Calculated properties

La₅Mg in P3̄m1 was studied in r²SCAN, where its theoretical density equals 5.65 g/cc, its ΔE vs. competing phases equals 62 meV atom⁻¹ and its D(E_F) equals 1.24 per eV per atom.

Within r²SCAN, KZn₂ScTe₄ in C2/m is found to have a theoretical density of 4.67 g/cc and a cohesive energy (E_coh) of 3.09 eV per atom.

SnSbTe₄ in P3̄m1 was studied in r²SCAN+rVV10, where its theoretical density equals 6.39 g/cc and its cohesive energy (E_coh) equals 2.84 eV per atom.

PtThTe in P4/nmm was studied in r²SCAN, where its theoretical density equals 11.58 g/cc and its D(E_F) equals 0.288 per eV per atom.

Within r²SCAN+rVV10, Na₂CN in R3m is found to have a theoretical density of 1.39 g/cc, a ΔE vs. competing phases of 251 meV atom⁻¹, a cohesive energy (E_coh) of 3.82 eV per atom and a D(E_F) of 0.19 per eV per atom.

MgTi₂Ir₂Sn₂ in I4̄2d was studied in r²SCAN, where its theoretical density equals 9.95 g/cc, its ΔE vs. competing phases equals -31 meV atom⁻¹ and its cohesive energy (E_coh) equals 5.24 eV per atom.

Within PBE, LaIr3Al2 in P6/mmm is found to have a theoretical density of 11.95 g/cc, a ΔE vs. competing phases of 14 meV atom⁻¹, a cohesive energy (E_coh) of 6.35 eV per atom and a D(E_F) of 0.65 per eV per atom.

Within r²SCAN+rVV10, Rb₂Te₅ in Cmcm is found to have a theoretical density of 4.96 g/cc, a ΔE vs. competing phases of -20 meV atom⁻¹ and a cohesive energy (E_coh) of 2.67 eV per atom.

Within r²SCAN, BaMgPF in P4/nmm is found to have a theoretical density of 3.96 g/cc, a ΔE vs. competing phases of -30 meV atom⁻¹ and a cohesive energy (E_coh) of 4.31 eV per atom.

Experiment gives HfF4 (C2/c) a cohesive energy of 5.97 eV per atom (heats of formation). Experiment gives HfF4 (monoclinic, C2/c) a density of 7.13 g/cm³. Within r²SCAN, α-hafnium fluoride is found to have a theoretical density of 7.11 g/cc, a ΔE vs. competing phases of -404 meV atom⁻¹ and a cohesive energy (E_coh) of 6.05 eV per atom.

Rb₂NaBiCl₆ in R3̄ was studied in r²SCAN+rVV10, where its theoretical density equals 3.42 g/cc, its ΔE vs. competing phases equals 17 meV atom⁻¹ and its cohesive energy (E_coh) equals 3.19 eV per atom.

LaPS₄ in P2₁/c was studied in r²SCAN+rVV10, where its theoretical density equals 3.58 g/cc, its ΔE vs. competing phases equals 64 meV atom⁻¹ and its cohesive energy (E_coh) equals 4.61 eV per atom.

RbHI₂ in I4/mcm was studied in r²SCAN+rVV10, where its theoretical density equals 3.90 g/cc, its ΔE vs. competing phases equals 11 meV atom⁻¹ and its cohesive energy (E_coh) equals 2.39 eV per atom.

Within r²SCAN+rVV10, Ca₂CuBe₂As₃ in P3m1 is found to have a theoretical density of 4.32 g/cc, a ΔE vs. competing phases of 42 meV atom⁻¹, a cohesive energy (E_coh) of 3.98 eV per atom and a D(E_F) of 0.06 per eV per atom.

Sr₂Au₃Ge₅ in Ibam was studied in PBE, where its theoretical density equals 8.41 g/cc, its ΔE vs. competing phases equals -2 meV atom⁻¹, its cohesive energy (E_coh) equals 3.56 eV per atom and its D(E_F) equals 0.32 per eV per atom.

Within r²SCAN, orthorhombic prussic acid is found to have a theoretical density of 1.09 g/cc, a ΔE vs. competing phases of 491 meV atom⁻¹ and a cohesive energy (E_coh) of 4.59 eV per atom.

In₄Sn in P2₁/m was studied in r²SCAN+rVV10, where its theoretical density equals 7.20 g/cc, its cohesive energy (E_coh) equals 2.80 eV per atom and its D(E_F) equals 0.433 per eV per atom.

Experimentally, GaSe (P63/mmc) has a density of 5.03 g/cm³ (hexagonal). Within vdW-DF3-opt2, β-GaSe in P63/mmc is found to have a theoretical density of 4.96 g/cc and a ΔE vs. competing phases of -66 meV atom⁻¹.

Li5Al4Sn in P4/mmm was studied in r²SCAN, where its theoretical density equals 2.64 g/cc, its ΔE vs. competing phases equals 131 meV atom⁻¹, its cohesive energy (E_coh) equals 2.67 eV per atom and its D(E_F) equals 0.26 per eV per atom.

Within r²SCAN, NaLi₄Sb in P6/mmm is found to have a theoretical density of 2.36 g/cc, a ΔE vs. competing phases of 93 meV atom⁻¹, a cohesive energy (E_coh) of 2.05 eV per atom and a D(E_F) of 0.10 per eV per atom.

P₂TeO₇ in P2₁ was studied in r²SCAN+rVV10, where its theoretical density equals 3.73 g/cc, its ΔE vs. competing phases equals 11 meV atom⁻¹ and its cohesive energy (E_coh) equals 4.89 eV per atom.

Within r²SCAN, YPdGe in Imm2 is found to have a theoretical density of 7.63 g/cc, a ΔE vs. competing phases of -51 meV atom⁻¹, a cohesive energy (E_coh) of 5.08 eV per atom and a D(E_F) of 0.36 per eV per atom.

Sr₂ZnGeN in P2₁/m was studied in r²SCAN+rVV10, where its theoretical density equals 4.74 g/cc, its ΔE vs. competing phases equals 56 meV atom⁻¹, its cohesive energy (E_coh) equals 3.56 eV per atom and its D(E_F) equals 0.40 per eV per atom.

Within r²SCAN, BaAlSn in P6̄m2 is found to have a theoretical density of 4.80 g/cc, a cohesive energy (E_coh) of 3.53 eV per atom and a D(E_F) of 0.515 per eV per atom.